Simulation summary

PBE0-D3(BJ)//ωB97X-D3(BJ) run on the gas-phase dissociative ionization e⁻ + MoOClBr → MoClBr⁺ + O + 2 e⁻ (remark: not checked against measurements) finished: 0 K thermochemical threshold energy = 14.95 eV
rev-vdW-DF2 run on SiH₂F₂ adsorbate on Mo(321) (remark: some starts fell apart, so it may be short-lived) finished: shortest Si–Mo bond length between adsorbate and surface = 2.52 Å, shortest H–Mo bond length between adsorbate and surface = 1.84 Å, length of the longest F-Si bond within the adsorbed species = 1.64 Å, internal Si-H bond length of the adsorbate = 1.74 Å
a mean-field microkinetic model on optB88-vdW//rev-vdW-DF2 (worse than guessing on published processes) run on three-step thermal ALD of Mo₃Si with MoI₄, SiCl₄ and H₂ pulses, in that order, on Si-terminated Mo₃Si(110), doses: 10 Pa for 2 s then 100 Pa for 10 s then 100 Pa for 10 s, with 5 s purges (remark: this model missed its lab check; growth from the precursor alone may be false; unlimited, CVD-like growth from an endless supply of gas, off the film's composition, with solid MoI2 favoured) finished: net Mo deposition per ALD cycle at 200 °C = 1.6 atoms/nm², net Si deposition per ALD cycle at 200 °C = 0.18 atoms/nm², net Mo deposition per ALD cycle at 300 °C = 130 atoms/nm², net Si deposition per ALD cycle at 300 °C = 1.9 atoms/nm², net Mo deposition per ALD cycle at 400 °C = 3200 atoms/nm², net Si deposition per ALD cycle at 400 °C = 1.9 atoms/nm²
DFT-PBEsol run on MgO (space group Fm-3m), Ge on Mg's site, charge +2 finished: onsite force constant Φ_ii of the germanium atom along any direction = 25.5 eV/Å²
ωB97M-V//ωB97X-D3(BJ) run on the gas-phase dissociation SiBrI⁺ → SiBr⁺ + I (remark: not checked against measurements) finished: E_diss at 0 K = 0.99 eV
rev-vdW-DF2 run on reaction of adsorbed Al(CH₃)₃ with adsorbed TiBr₄ to give adsorbed Al(CH₃)₃Br and adsorbed TiBr₃ on Al-terminated γ-TiAl(110) (remark: this method missed its lab check; the path may rise further; a much lower path may exist; only an estimate, as no saddle converged) finished: ΔE‡ from the separately adsorbed reactants = 2.60 eV
LAK on r2SCAN geometries run on amorphous InGaZnO4, H atom (neighbours Zn at 1.63 Å (which has 2 O), Zn at 1.65 Å (4 O); nearest O at 2.68 and 2.74 Å) at an O vacancy holding two H (charge 0; as two H on metals; the missing O was bonded to 1 Ga and 2 Zn; nearest metals Zn at 1.5 Å, Zn at 2.7 Å, Zn at 2.8 Å, Zn at 3.5 Å and Ga at 3.5 Å) (remark: such values missed their lab check, which had only other elements; a learned potential made the glass; the structure isn't a minimum in HSE06; includes a lasting rearrangement of the glass) finished: ²H quadrupole coupling C_Q (eQV_zz/h) = 0.105 MHz, EFG tensor asymmetry = 0.02
HSE06 ΔSCF run on SiO₂/4H-SiC(1-100) stack, O atom (bonded to 2 Si at 1.63 to 1.64 Å with an angle of 125°; 3.0 Å from the defect's centre; 2.8 Å into the amorphous SiO2 from the interface) at a Si dangling bond (backed by three C) with added F (charge 0; 0.3 Å into the amorphous SiO2 from the interface) in a stack (remark: atoms' shifts narrowly missed their lab check; one small model of the interface) finished: O 1s binding energy shift relative to the average inside the defect-free amorphous SiO₂ = -0.35 eV
RPBE//rev-vdW-DF2 run on CH₃CCHC(ads) → CH₂CCHC(ads) + H(ads) on CoSi(100) with mixed Co/Si termination finished: E_TS − E_IS, with the adsorbed reactant as initial state = 0.93 eV
rev-vdW-DF2 run on the reaction SiHCH3* → CH3* + SiH* on Si-terminated hexagonal MoSi2(10-11) (remark: this method missed its lab check) finished: E_TS − E_IS, with the adsorbed reactant as initial state = 1.11 eV
hybrid DFT (HSE06) run on amorphous In-Ga-O with In:Ga = 3:1, O vacancy (charge +1; the missing O was bonded to 3 In and 1 Ga; nearest metals In at 2.1 Å, In at 2.1 Å, Ga at 2.4 Å, In at 2.6 Å and In at 3.6 Å) (remark: not checked against measurements; a learned potential made the glass; it may ionize in a larger cell) finished: relative energy referenced to the average of the two adjacent charge states (if positive, not stable at any Fermi level) = 1.47 eV
r2SCAN with HSE06 band edges run on monoclinic ZrO2 (space group P21/c), Si on Zr's site, in the growth that favours it most, with chemical potentials relative to the elements of -7.11 eV for Si and -9.04 eV for Zr (remark: not checked against measurements) finished: formation energy E_f of the defect with charge 0 for a Fermi level at the top of the valence band = 2.71 eV, formation energy E_f of the defect with charge -1 for a Fermi level at the top of the valence band = 7.33 eV, formation energy E_f of the defect with charge -2 for a Fermi level at the top of the valence band = 12.21 eV, midgap formation energy = 2.71 eV
HSE06 ΔSCF on r2SCAN+rVV10 geometries run on H–Si(100)(2×1) with one Si–H bond per dimer atom, Ni atom (in C10H10Ni; bonded to 8 C) of reacted NiCp2 (inserted into a surface Si-Si bond), 0.85 nm⁻² coverage (remark: not checked against measurements; other products may be lower; less sure for a transition metal in a compound) finished: XPS chemical shift of Ni 2p3/2 vs. Ni bonded to 4 C in Ni(CO)₄(g) = -3.13 eV
r2SCAN-D4//ωB97X-D3(BJ) run on gas-phase ion-pair formation e⁻ + In(OEt) → In⁺ + OEt⁻ + e⁻ (remark: not checked against measurements) finished: 0 K thermochemical threshold energy = 7.67 eV
DFT (r2SCAN) run on Ba (space group Fm-3m) (remark: the lattice has imaginary phonons at 295 K in one or more functionals) finished: a = 6.450 Å
scalar-relativistic r2SCAN run on isolated Mn⁰–Zr⁰ atom pair, pair potential normalized to the Coulomb repulsion of the bare nuclei, lowest electronic state obtained (remark: not checked against measurements; r2SCAN's free Zr atom has a configuration that isn't the lowest in CCSD(T)) finished: V(r)/[Z₁Z₂e²/(4πε₀r)] at a separation of 0.9 Å = 0.0104, V(r)/[Z₁Z₂e²/(4πε₀r)] at a separation of 1 Å = 0.00669, V(r)/[Z₁Z₂e²/(4πε₀r)] at a separation of 1.1 Å = 0.00427, V(r)/[Z₁Z₂e²/(4πε₀r)] at a separation of 1.2 Å = 0.00264, V(r)/[Z₁Z₂e²/(4πε₀r)] at a separation of 1.3 Å = 0.00153, V(r)/[Z₁Z₂e²/(4πε₀r)] at a separation of 1.4 Å = 0.000808
DFT (r2SCAN) run on amorphous Ga₂O₃, O vacancy (charge +1; the missing O was bonded to 3 Ga; nearest metals Ga at 1.8 Å, Ga at 1.8 Å, Ga at 1.9 Å, Ga at 3.4 Å and Ga at 3.5 Å) (remark: not checked against measurements; a learned potential made the glass; this form is never the stable one in HSE06) finished: standard deviation of the full EPR spectrum due to In, Ga and H hyperfine splittings = 100.3 mT, residual In, Ga and H hyperfine-induced ESR width without the dominant nucleus (SD of the full spectrum about its centre) = 3.4 mT, spin PR (fraction of the ~180-atom supercell) = 0.030
DFT (r2SCAN) run on an extra Mo atom in amorphous Si2N2O, charge +1, mean over cells (remark: a learned potential made the glass; the guest binds to a flaw of the glass in some cells) finished: q_Bader(Mo) at the starting point of migration = 1.44 e, M_tot (initial state of migration) = 2.3 μ_B, distance between Mo and the closest neighboring atom in the initial configuration for migration = 1.92 Å, elastic strain energy of the glass network at the start of migration = 5.50 eV
CCSD(T)//ωB97X-D3(BJ) run on the gas-phase silylation Al(CH3)2Cl + Si2H6 → Al(SiH3)(CH3)2 + SiH3Cl (remark: not checked against measurements) finished: ΔH_r(T = 298 K) = 83.6 kJ/mol
transition-state theory on r2SCAN+rVV10 run on amorphous Al2O3 with 7.2 OH per nm², reaction SiMe3Cl → SiC3H9* + Cl* (SiMe3Cl = chlorotrimethylsilane), 1.11 nm² cell, gas at 10 Pa (remark: this method missed its lab check on sticking probabilities; one patch of a glass that a learned potential made; the slab has a lower form; with estimated vibrations) finished: log10 of the frequency factor for reaction of the adsorbed molecule in s⁻¹ at 250 °C = 10.9, log10 of the surface reaction rate constant relative to the adsorbed state, k in s⁻¹, T = 250 °C = 3.6
RPBE run on GaN (space group P6₃mc), ordered alloy formed by replacing 1 out of every 8 Ga atoms with Al, wurtzite-type, uncharged Ga₇AlN₈ cell in space group P3m1, under pure shear stress along [-12-10] on (10-10), remaining stresses relaxed finished: true shear stress at a shear strain of 21% = 17.2 GPa, true shear stress at a shear strain of 24.5% = 18.3 GPa, true shear stress at a shear strain of 28% = 18.7 GPa, true shear stress at a shear strain of 29.8% = 18.7 GPa
ωB97M-V/SMD//B3LYP-D4 run on third transition state in the aqueous cleavage of the Si-O bond of SiF-O at a corner of the cube Si8O12, whose other corners bear H (a cluster model of SiO2) by water, 3 further explicit waters, in pure water, associative path; at this point: Si-O breaks and H transfer finished: Wiberg bond index of the Si–O bond to the leaving group = 0.38, central Si atomic charge (IAO) = 1.93 e, net atomic charge of the leaving O from IAO population analysis = -0.90 e
r2SCAN+rVV10 run on planar-constrained layered hexagonal phase of GaN with 4.17% of the cations replaced by Zn and 4.17% of the anions by O, cell and ions relaxed to zero stress, single Ga₄₆Zn₂N₄₆O₂ SQS cell finished: mean Bader charge on Ga atoms = 1.71 e, mean Bader charge on Zn atoms = 1.19 e, mean Bader charge on N atoms = -1.70 e, mean Bader charge on O atoms = -1.36 e
ωB97M-V/SMD//B3LYP-D4 run on the aqueous cleavage of the Ga-O bond of [Ga(OH)3-OSi(OH)3]⁻ (a cluster model of a silicate of Ga) by HF with H3O⁺, 3 further explicit waters, etchant at 1 mol/L, its parts already together, a path on which the metal first binds the new group (remark: this method missed its lab check; includes the metal's uptake of water; the metal may hold too few waters; forms with a further bridge, which can be much lower, were left out) finished: ΔE_el(separated reactants → product complex) = -129.6 kJ/mol